Simulation summary

compound  symmetry  method  result
LiNSr  P4_2/mmc  hybrid DFT (HSE06)  calculated E_g 1.14 eV
P4PtSr3  Immm  DFT (r2SCAN)  ρ × λ (worst axis) 428 ×10⁻¹⁶ Ω m²